First-principles data

ZrIn6 in Fm-3m, #225, substitutional magnesium impurity at the indium site (MgIn), 1 in 24 | DFT-r2SCAN | average DOS within approximately ±0.4 eV of the Fermi level: 0.489 states/eV per atom
HfTiIr4Zn2 in P4/mmm, Zr substituting for Ti, 1 in 4 | OFR2 (remark: doubtful: the average over energy may be far from the value at the Fermi level itself, and can even change the other way) | average DOS within approximately ±0.4 eV of the Fermi level: 0.207 states/eV per atom
SrMg2PtIn in I4mm, #107 | vdW-DF2 | average DOS within approximately ±0.4 eV of the Fermi level: 0.539 states/eV per atom
Mo2V2S5Te3 in P3m1, neutral Mo vacancy (next to 6 S), 36-atom cell | DFT-HSE06 | average DOS within approximately ±0.4 eV of the Fermi level: 0.242 states/eV per atom | spin polarization P close to the Fermi level: 12.64 % | total magnetization of the cell: 6.263 μ_B | largest local magnetic moment (spin contribution): 1.266 μ_B